DFT results

| formula | symmetry | system | theory | remark | result |
|---|---|---|---|---|---|
| TlBi4F13 | I-4 | - | DFT-r2SCAN | - | bismuth 6p occupation number per atom 1.0; occupied Bi 6p band center relative to the valence band maximum -4.29 eV; fluorine 2p occupation number per atom 5.6; occupied F 2p band center relative to the valence band maximum -3.06 eV |
| Ta<sub>2</sub>Mn<sub>3</sub>Co | #166 | - | r2SCAN + SOC | - | magnetocrystalline anisotropy coefficient 9.32 MJ/m³; magnetocrystalline anisotropy energy 1.2 meV per magnetic atom; magnetic anisotropy field H<sub>K</sub> 22 T; magnetic hardness parameter √(K/(μ₀M_s²)) 3.23; upper limit of the energy product 223 kJ/m³; spin part of the magnetisation 1.06 T |
| MnGa<sub>2</sub>Br<sub>6</sub>Cl<sub>2</sub> | #12 | - | r2SCAN+U+rVV10 | - | manganese 3d occupation number per atom 5.2; occupied Mn 3d band center relative to the valence band maximum -3.10 eV; gallium 4s occupation number per atom 0.9; occupied Ga 4s band center relative to the valence band maximum -7.58 eV; gallium 4p occupation number per atom 1.6; bromine 4p occupation number per atom 5.3 |
| Ra<sub>2</sub>MnF<sub>6</sub> | #164 | - | DFT-HSE06 | - | largest sphere-integrated Mn moment magnitude 4.26 μ_B |
| C<sub>15</sub>H<sub>16</sub>BrNO<sub>4</sub> | #4 | - | r2SCAN+rVV10 | - | m<sub>h</sub>* (∥ b) 6.3 m₀; m*<sub>h</sub>,a 15 m₀ |
| VWCr | #107 | - | DFT-r2SCAN | - | unscreened plasma energy of the conduction electrons 6.22 eV; smallest principal Drude plasma energy ħω_p 5.76 eV; lowest plasmon energy ħω_pl 12.96 eV; absorptance averaged over the solar spectrum in the opaque limit 36 %; visible light transmittance of a 10 nm film 14 %; spectral width of the hyperbolic regime 0.00 eV |
| RhIn3 | P42/mnm | - | DFT-r2SCAN | - | EFG V<sub>zz</sub> (Rh) 2.00 ×10²¹ V/m²; η<sub>Q</sub>(Rh) 0.20 |
| TaNiIrGa | #119 | - | DFT-r2SCAN | - | ε<sub>2</sub>^inter(3 eV) 18; ε<sub>2</sub>^inter(5 eV) 13 |
| Y<sub>3</sub>Pd<sub>3</sub>Cu<sub>2</sub> | #63 | - | DFT-r2SCAN | - | V/N 20 Å3/atom |
| ZrWAl | #74 | - | DFT-r2SCAN | - | unscreened plasma energy of the conduction electrons 4.06 eV; smallest principal Drude plasma energy ħω_p 3.90 eV; lowest plasmon energy ħω_pl 18.40 eV; localised surface plasmon Q factor (−ε<sub>1</sub>/ε<sub>2</sub>) for 633 nm light 0.19; absorptance averaged over the solar spectrum in the opaque limit 40 %; visible light transmittance of a 10 nm film 22 % |
| RbHgPd<sub>2</sub>F<sub>8</sub> | #2 | - | DFT-r2SCAN | - | magnetic moment on the palladium atom 0.30 μ_B |
| Sc<sub>2</sub>Zn<sub>3</sub>Sn<sub>3</sub> | #47 | - | DFT-r2SCAN | - | K<sub>0</sub> 75 GPa |
| Ba<sub>2</sub>Cu<sub>2</sub>Ga | #71 | - | DFT-r2SCAN | - | barium 5p occupation number per atom 6.0; band center ε_5p − E<sub>F</sub> of occupied Ba states -14.21 eV; copper 3d occupation number per atom 9.8; band center ε_3d − E<sub>F</sub> of occupied Cu states -2.98 eV; gallium 4s occupation number per atom 1.6; band center ε_4s − E<sub>F</sub> of occupied Ga states -6.19 eV |
| cobaltous arsenate (Co<sub>3</sub>(AsO<sub>4</sub>)<sub>2</sub>) | #14 | - | r2SCAN+U shifted to the HSE06 gap | - | zero-frequency electronic refractive index 1.87; optical permittivity ε<sub>opt</sub> 3.50; index of refraction n for 589 nm light 1.91; static electronic birefringence 0.030; Δn at 589 nm 0.032; Abbe value 34 |
| FeNi<sub>6</sub>As | #123 | - | DFT-r2SCAN | - | arsenic 4p occupation number per atom 3.8; band center ε_4p − E<sub>F</sub> of occupied As states -5.71 eV |
| La2IrCu | P4/mmm | 193Ir Mössbauer spectrum | DFT-r2SCAN | - | iridium isomer shift referenced to metallic iridium 2.24 mm/s |
| Mn2Pd2Au3 | C2/m | - | DFT-r2SCAN | - | V/N 16 Å3/atom |
| TiAuGa | #71 | - | DFT-r2SCAN | - | EFG V<sub>zz</sub> (Ti) -4.68 ×10²¹ V/m²; η<sub>Q</sub>(Ti) 0.12; absolute value of eQV_zz/h at the titanium nucleus 27.9 MHz; highest NQR transition frequency for Ti 5.98 MHz; EFG V<sub>zz</sub> (Ga) 8.60 ×10²¹ V/m²; η<sub>Q</sub>(Ga) 0.42 |
| Ta3Ir | Pm-3n | - | DFT-r2SCAN | - | real part of the dielectric function at 633 nm 7.0; imaginary dielectric function ε<sub>2</sub>(633 nm) 36 |
| Y8SnBi3Te4 | R-3m | - | r2SCAN+rVV10 | - | real part of the dielectric function at 633 nm 8.4; imaginary dielectric function ε<sub>2</sub>(633 nm) 8.1 |
| PrCOB (Ca<sub>4</sub>PrO(BO<sub>3</sub>)<sub>3</sub>) | #8 | - | DFT-r2SCAN | - | average volume of calcium atoms by Bader partitioning 11.9 Å3; average volume of praseodymium atoms by Bader partitioning 17.4 Å3; average volume of boron atoms by Bader partitioning 1.6 Å3; average volume of oxygen atoms by Bader partitioning 16.1 Å3 |
| Pm(BH<sub>4</sub>)<sub>3</sub> | #226 | - | DFT-r2SCAN | 4f levels left out | distance to the convex hull 0.0 meV atom⁻¹; ρ 1.74 g/cc |
| KCr<sub>2</sub>Cl<sub>6</sub> | #162 | - | r2SCAN+U+rVV10 | - | electron DOS mass m<sub>de</sub> 11 m₀; effective density of states at the conduction band edge at 300 K 8.7e+20 per cm³; separation between the lowest conduction band and the next one of the same spin 0.47 eV; energy distance to the bottom of the conduction band of opposite spin 2.16 eV; effective mass of holes 17 m₀; hole DOS effective mass 14 m₀ |
| Na<sub>3</sub>Sn<sub>2</sub>ClF<sub>6</sub> | #167 | - | DFT-r2SCAN | - | fluorine 2p occupation number per atom 5.7; occupied F 2p band center relative to the valence band maximum -3.84 eV |